{"compound": "Mn₃Si", "space_group": "Pm3̄m", "system": "on the lattice of Mn3Ge", "method": "PET-OMat-S (machine-learned potential)", "polycrystalline shear modulus in the Voigt-Reuss-Hill approximation [GPa]": 90.03, "Young's modulus (Voigt–Reuss–Hill average) [GPa]": 235.9, "elastic constant C11 [GPa]": 274.8, "elastic constant C12 [GPa]": 172.8, "elastic constant C44 [GPa]": 131.7, "Poisson's ratio (Voigt–Reuss–Hill average)": 0.310}